DFT results

[HSE06] ZrSnSe4, isolated sheet, +0.75% in-plane biaxial strain: calculated E_gap = 0.41 eV
[PBEsol+D3(BJ)] hexagonal ordered Ge0.5Si0.5C (space group P-6m2), P = 2 GPa: calculated E_gap = 0.00 eV